Simulation summary

At the r²SCAN level, Pd8SbP2 (C2/m) shows an unscreened free-carrier plasma energy ħω_p of 4.11 eV, a smallest principal value of unscreened ħω_p of 3.72 eV, a lowest bulk plasmon energy of 16.16 eV, a negative of the ratio of the real to the imaginary part of the permittivity at 633 nm of 0.36, an absorptance averaged over the solar spectrum in the opaque limit of 41 % and a daylight transmittance of a 10 nm film of 31 %.
According to r²SCAN, tetragonal AgScGe₂ (P4/mmm, #123) has an unscreened free-carrier plasma energy ħω_p of 6.25 eV, a smallest principal value of unscreened ħω_p of 6.11 eV, a lowest bulk plasmon energy of 15.25 eV, a negative of the ratio of the real to the imaginary part of the permittivity at 633 nm of 0.41, an absorptance averaged over the solar spectrum in the opaque limit of 31 % and a daylight transmittance of a 10 nm film of 20 %.
At the r²SCAN level, orthorhombic Au₃RhNb₁₂ (Pmmm, #47) shows an unscreened free-carrier plasma energy ħω_p of 2.68 eV, a smallest principal value of unscreened ħω_p of 2.58 eV, a lowest bulk plasmon energy of 15.40 eV, a negative of the ratio of the real to the imaginary part of the permittivity at 633 nm of 0.21, an absorptance averaged over the solar spectrum in the opaque limit of 32 % and a daylight transmittance of a 10 nm film of 12 %.
According to r²SCAN, orthorhombic Au₂Cu₂Pt (Cmmm, #65) has an unscreened free-carrier plasma energy ħω_p of 7.04 eV, a smallest principal value of unscreened ħω_p of 6.86 eV, a negative of the ratio of the real to the imaginary part of the permittivity at 633 nm of 0.46, an absorptance averaged over the solar spectrum in the opaque limit of 31 %, a daylight transmittance of a 10 nm film of 28 % and a hyperbolic bandwidth of 0.00 eV.
At the r²SCAN level, orthorhombic PtPdNi₂ (Cmmm, #65) shows an unscreened free-carrier plasma energy ħω_p of 6.09 eV, a smallest principal value of unscreened ħω_p of 5.63 eV, a negative of the ratio of the real to the imaginary part of the permittivity at 633 nm of 0.70, an absorptance averaged over the solar spectrum in the opaque limit of 27 %, a daylight transmittance of a 10 nm film of 21 % and a hyperbolic bandwidth of 0.00 eV.
At the r²SCAN level, orthorhombic AlY₄S₃ (Cmmm, #65) shows an unscreened free-carrier plasma energy ħω_p of 3.56 eV, a smallest principal value of unscreened ħω_p of 3.09 eV, a lowest bulk plasmon energy of 12.58 eV, a negative of the ratio of the real to the imaginary part of the permittivity at 633 nm of 0.11, an absorptance averaged over the solar spectrum in the opaque limit of 51 % and a daylight transmittance of a 10 nm film of 44 %.
At the r²SCAN level, orthorhombic InHg₂Au₂PdLa₃ (Amm2, #38) shows an unscreened free-carrier plasma energy ħω_p of 3.63 eV, a smallest principal value of unscreened ħω_p of 3.17 eV, a lowest bulk plasmon energy of 10.71 eV, a negative of the ratio of the real to the imaginary part of the permittivity at 633 nm of 0.52, an absorptance averaged over the solar spectrum in the opaque limit of 40 % and a daylight transmittance of a 10 nm film of 32 %.
According to r²SCAN, rhombohedral In₃Au₄Y (R3̄m, #166) has an unscreened free-carrier plasma energy ħω_p of 5.69 eV, a smallest principal value of unscreened ħω_p of 5.08 eV, a lowest bulk plasmon energy of 11.68 eV, a negative of the ratio of the real to the imaginary part of the permittivity at 633 nm of 0.52, an absorptance averaged over the solar spectrum in the opaque limit of 28 % and a daylight transmittance of a 10 nm film of 19 %.
According to r²SCAN+rVV10, orthorhombic CuLa₂BaS₄ (Cmcm, #63) has an unscreened free-carrier plasma energy ħω_p of 2.11 eV, a smallest principal value of unscreened ħω_p of 1.11 eV, a lowest bulk plasmon energy of 1.26 eV, a width Δ(ħω) of the transparency band above the plasmon of 0.65 eV, an absorptance averaged over the solar spectrum in the opaque limit of 74 % and a daylight transmittance of a 10 nm film of 83 %.
At the r²SCAN level, orthorhombic Rh₂LaSb (Pnma, #62) shows an unscreened free-carrier plasma energy ħω_p of 2.64 eV, a smallest principal value of unscreened ħω_p of 1.78 eV, a lowest bulk plasmon energy of 12.49 eV, an absorptance averaged over the solar spectrum in the opaque limit of 47 %, a daylight transmittance of a 10 nm film of 25 % and a hyperbolic bandwidth of 0.00 eV.
According to r²SCAN, monoclinic AlZn₃Y₃ (C2/m, #12) has an unscreened free-carrier plasma energy ħω_p of 2.63 eV, a smallest principal value of unscreened ħω_p of 2.13 eV, a lowest bulk plasmon energy of 12.90 eV, a negative of the ratio of the real to the imaginary part of the permittivity at 633 nm of 0.54, an absorptance averaged over the solar spectrum in the opaque limit of 40 % and a daylight transmittance of a 10 nm film of 39 %.
According to r²SCAN, orthorhombic MnV₂B₂ (Immm, #71) has an unscreened free-carrier plasma energy ħω_p of 3.35 eV, a smallest principal value of unscreened ħω_p of 3.06 eV, a lowest bulk plasmon energy of 23.16 eV, a negative of the ratio of the real to the imaginary part of the permittivity at 633 nm of 0.06, an absorptance averaged over the solar spectrum in the opaque limit of 41 % and a daylight transmittance of a 10 nm film of 23 %.
According to r²SCAN, orthorhombic V₃TaC (Pnma, #62) has an unscreened free-carrier plasma energy ħω_p of 3.65 eV, a smallest principal value of unscreened ħω_p of 2.87 eV, a lowest bulk plasmon energy of 22.13 eV, an absorptance averaged over the solar spectrum in the opaque limit of 41 %, a daylight transmittance of a 10 nm film of 19 % and a hyperbolic bandwidth of 0.00 eV.
At the r²SCAN level, orthorhombic Sn₆NiTm₂ (Cmmm, #65) shows an unscreened free-carrier plasma energy ħω_p of 4.65 eV, a smallest principal value of unscreened ħω_p of 2.80 eV, a lowest bulk plasmon energy of 14.31 eV, a negative of the ratio of the real to the imaginary part of the permittivity at 633 nm of 0.21, an absorptance averaged over the solar spectrum in the opaque limit of 37 % and a daylight transmittance of a 10 nm film of 20 %.
According to r²SCAN, Co2Si3P (P-4m2) has an unscreened free-carrier plasma energy ħω_p of 5.22 eV, a smallest principal value of unscreened ħω_p of 5.11 eV, a lowest bulk plasmon energy of 21.29 eV, an absorptance averaged over the solar spectrum in the opaque limit of 50 %, a daylight transmittance of a 10 nm film of 42 % and a hyperbolic bandwidth of 0.00 eV.
According to r²SCAN, orthorhombic Zn₆Rh (Cmmm, #65) has an unscreened free-carrier plasma energy ħω_p of 5.63 eV, a smallest principal value of unscreened ħω_p of 4.98 eV, a lowest bulk plasmon energy of 13.66 eV, a negative of the ratio of the real to the imaginary part of the permittivity at 633 nm of 0.07, an absorptance averaged over the solar spectrum in the opaque limit of 38 % and a daylight transmittance of a 10 nm film of 29 %.